Formula, Symmetry, Theory, Remark, E_f [eV/atom]
CaSb2SnO6, R3, LDA, -, -2.02
SnSrSe2, R-3m, RPA@r2SCAN, doubtful: it includes the strain energy of another functional's geometry, -1.33
ZnAuCd2Ba, I4mm, r2SCAN+rVV10, -, -0.41
ordered HgMo0.5W0.5O4, C2, r2SCAN, -, -1.64